Task: estimate the GGA-PBEsol result for Sr2CdO3 (I4/mmm).
Answer: calculated smallest direct gap 1.708 eV

Task: estimate the GGA-PBEsol result for Mg6GeO8 (Fm-3m).
Answer: calculated band gap 4.26 eV

Q: What does HISS give for ZnGaAsS (R3m) (on the lattice of CdGaAsS)?
A: The calculated smallest direct gap is 1.662 eV.

Task: estimate the GGA-PBEsol result for Sn3Ge4C (P3m1) (+1% uniaxial strain along [0001]).
Answer: volume 23.9 Å³/atom